Within hybrid DFT (HSE06), monoclinic intermetallic Ti5Nb5Mo2 (C2/m) is found to have an average DOS within approximately ±0.4 eV of the Fermi level of 1.037 states/eV per atom.